the θ-CuAl2 (112)[1-10] symmetric tilt grain boundary with Cl replacing Al (boundary loaded with 1.21 solute atoms per nm²) was studied in r2SCAN + Landauer transport (remark: this method missed its lab check on pure metals' clean boundaries; may include another fault beside the boundary; a lower structure may exist; may not be converged), where its specific resistance added to the clean boundary's equals 0.218 fΩ m², its specific resistance equals 0.806 fΩ m², its mean electron reflection probability equals 44.5 % and its Landauer conductance per area equals 0.5522 ×10¹⁵ S/m².
Within PBEsol + Landauer transport, Ag at the [1-10]-tilt Σ11 (113) symmetric grain boundary in fcc Cu (Cu-site substitution, solute areal density 4.72 nm⁻²) (remark: the same calculation in r2SCAN missed its lab check on pure metals' clean boundaries; may not be converged) is found to have a specific resistance added to the clean boundary's of 0.019 fΩ m², a specific resistance of 0.0841 fΩ m², a mean electron reflection probability of 8.73 % and a Landauer conductance per area of 1.037 ×10¹⁵ S/m².
Within r2SCAN + Landauer transport, an N atom in an interstitial site of the asymmetric 70° (10 -6 -4 1)/(8 -6 -2 -9) GB in hcp Ru (number 67 of 130 candidate sites, most stable first, ranked by a machine-learned force field, solute areal density 0.99 nm⁻²) (remark: this method missed its lab check on pure metals' clean boundaries) is found to have a specific resistance added to the clean boundary's of 0.061 fΩ m², a specific resistance of 0.820 fΩ m², a mean electron reflection probability (incident from the (10 -6 -4 1) grain) of 53.6 %, a mean electron reflection probability (incident from the (8 -6 -2 -9) grain) of 59.2 % and a Landauer conductance per area of 0.6878 ×10¹⁵ S/m².
Within LAK + Landauer transport, Ru at the [1-10]-tilt Σ11 (113) symmetric grain boundary in fcc Ir (Ir-site substitution, solute areal density 8.16 nm⁻²) (remark: the same calculation in r2SCAN missed its lab check on pure metals' clean boundaries; the solute hardly binds there; the solute's site lies off the boundary plane; may not be converged) is found to have a specific resistance added to the clean boundary's of 0.046 fΩ m², a specific resistance of 0.344 fΩ m², a mean electron reflection probability of 40.9 % and a Landauer conductance per area of 1.187 ×10¹⁵ S/m².
Within LAK + Landauer transport, substitutional Cl on Ni sites at the Σ3 (112)[1-10] STGB in CsCl-structured NiAl (boundary loaded with 4.98 solute atoms per nm²) (remark: the same calculation in r2SCAN missed its lab check on pure metals' clean boundaries) is found to have a specific resistance added to the clean boundary's of 1.07 fΩ m², a specific resistance of 1.37 fΩ m², a mean electron reflection probability of 58.9 % and a Landauer conductance per area of 0.4290 ×10¹⁵ S/m².
high-Σ asymmetric grain boundary in fcc Rh (Σ75, 52.2°, planes (3 -4 0)/(2 -11 10)) with interstitial O (number 116 of 164 candidate sites, most stable first, ranked by a machine-learned force field, solute areal density 0.92 nm⁻²) was studied in LAK + Landauer transport (remark: the same calculation in r2SCAN missed its lab check on pure metals' clean boundaries), where its specific resistance added to the clean boundary's equals 0.040 fΩ m², its specific resistance equals 0.442 fΩ m², its mean electron reflection probability (incident from the (3 -4 0) grain) equals 51.1 %, its mean electron reflection probability (incident from the (2 -11 10) grain) equals 50.7 % and its Landauer conductance per area equals 1.150 ×10¹⁵ S/m².
Within LAK + Landauer transport, substitutional Si on the Ru site at the Σ7(321)[-111] symmetric tilt grain boundary in CsCl-type RuAl (boundary loaded with 1.0 solute atoms per nm²) (remark: the same calculation in r2SCAN missed its lab check on pure metals' clean boundaries; may not be converged) is found to have a specific resistance added to the clean boundary's of 0.090 fΩ m², a specific resistance of 1.27 fΩ m², a mean electron reflection probability of 63.4 % and a Landauer conductance per area of 0.4988 ×10¹⁵ S/m².
fluorine at a Σ19 [1-10](116) symmetrical tilt grain boundary in body-centered cubic molybdenum (interstitial site, solute coverage 3.27 atoms/nm²) was studied in LAK + Landauer transport (remark: the same calculation in r2SCAN missed its lab check on pure metals' clean boundaries; the solute changed the boundary's structure; may not be converged), where its specific resistance added to the clean boundary's equals 0.051 fΩ m², its specific resistance equals 0.948 fΩ m², its mean electron reflection probability equals 53.1 % and its Landauer conductance per area equals 0.5606 ×10¹⁵ S/m².
Within PBEsol + Landauer transport, Σ11 (113)[1-10] symmetric tilt grain boundary of CaF2-structured CoSi2 with substitutional Sn on Si sites (boundary loaded with 2.13 solute atoms per nm²) (remark: the same calculation in r2SCAN missed its lab check on pure metals' clean boundaries; may not be converged) is found to have a specific resistance added to the clean boundary's of 0.050 fΩ m², a specific resistance of 1.92 fΩ m², a mean electron reflection probability of 60.9 % and a Landauer conductance per area of 0.3169 ×10¹⁵ S/m².